First-principles data

compound	symmetry	theory	result
SeTl₂	No. 157	r²SCAN with spin-orbit coupling	spin splitting at the conduction edge in r2SCAN 25 meV; spin splitting at the valence edge in r2SCAN 4 meV; valley splitting of the valence edge in r2SCAN 4 meV
H₃I₃LuN	No. 6	r²SCAN with spin-orbit coupling	spin splitting at the conduction edge in r2SCAN 3 meV; share of the valence edge's spins on one axis in r2SCAN 95 %; spin splitting at the valence edge in r2SCAN 1 meV; Rashba coefficient of the conduction edge in r2SCAN 0.04 eV Å; Rashba coefficient of the valence edge in r2SCAN 0.08 eV Å
antifluorite Cl₆K₂Pd	-	r²SCAN with spin-orbit coupling	spin splitting at the conduction edge in r2SCAN 0.000 meV; spin splitting at the valence edge in r2SCAN 0.000 meV; split-off energy of the valence edge in r2SCAN 0.068 eV; linear coefficient of the conduction edge's spin splitting in r2SCAN 0.00 eV Å; linear coefficient of the valence edge's spin splitting in r2SCAN 0.00 eV Å
H₂I₂Lu₂Se	No. 44	r²SCAN with spin-orbit coupling	spin splitting at the conduction edge in r2SCAN 101 meV; share of the valence edge's spins on one axis in r2SCAN 95 %; spin splitting at the valence edge in r2SCAN 5 meV; Rashba coefficient of the valence edge in r2SCAN 0.14 eV Å; valley splitting of the valence edge in r2SCAN 0.000 meV
H₄K₂Pd	No. 139	r²SCAN with spin-orbit coupling	spin splitting at the conduction edge in r2SCAN 0.000 meV; spin splitting at the valence edge in r2SCAN 0.000 meV; linear coefficient of the conduction edge's spin splitting in r2SCAN 0.00 eV Å; linear coefficient of the valence edge's spin splitting in r2SCAN 0.00 eV Å; valley splitting of the valence edge in r2SCAN 0.000 meV
half-Heusler LiZnAs	F-43m	r²SCAN with spin-orbit coupling	spin splitting at the conduction edge in r2SCAN 0.000 meV; spin splitting at the valence edge in r2SCAN 0.000 meV; split-off energy of the valence edge in r2SCAN 0.280 eV; linear coefficient of the conduction edge's spin splitting in r2SCAN 0.00 eV Å; valley splitting of the valence edge in r2SCAN 0.000 meV
Cs2K2HgS2	P3m1	r²SCAN with spin-orbit coupling	spin splitting at the conduction edge in r2SCAN 313 meV; share of the valence edge's spins on one axis in r2SCAN 99 %; spin splitting at the valence edge in r2SCAN 7 meV; linear coefficient of the valence edge's spin splitting in r2SCAN 0.07 eV Å; valley splitting of the valence edge in r2SCAN 0.000 meV
chalcopyrite As₂SiZn	-	r²SCAN with spin-orbit coupling	spin splitting at the conduction edge in r2SCAN 0.000 meV; Rashba coefficient of the conduction edge in r2SCAN 0.04 eV Å; valley splitting of the valence edge in r2SCAN 0.000 meV
wurtzite CuI	P63mc	r²SCAN with spin-orbit coupling	spin splitting at the conduction edge in r2SCAN 0.000 meV; spin splitting at the valence edge in r2SCAN 0.000 meV; split-off energy of the valence edge in r2SCAN 0.374 eV; linear coefficient of the conduction edge's spin splitting in r2SCAN 0.03 eV Å; linear coefficient of the valence edge's spin splitting in r2SCAN 0.00 eV Å
Cl₂Pt₂Se	No. 119	r²SCAN with spin-orbit coupling	spin splitting at the conduction edge in r2SCAN 201 meV; share of the valence edge's spins on one axis in r2SCAN 62 %; spin splitting at the valence edge in r2SCAN 31 meV; linear coefficient of the valence edge's spin splitting in r2SCAN 0.52 eV Å; valley splitting of the valence edge in r2SCAN 0.000 meV
Cl₁₂I₂Po₃Zr₃	No. 3	r²SCAN with spin-orbit coupling	spin splitting at the conduction edge in r2SCAN 255 meV; linear coefficient of the conduction edge's spin splitting in r2SCAN 2.09 eV Å; share of Rashba's pattern in the conduction edge's spins in r2SCAN 0.0 %; share of the conduction edge's spins on one axis in r2SCAN 100 %; overall share of the conduction edge's spins on one axis in r2SCAN 100 %; valley splitting of the valence edge in r2SCAN 0.000 meV